| compound | space group | theory | ε_s |
|---|---|---|---|
| B₃F₁₂K₂Na | C2 | r2SCAN+rVV10 | 4 |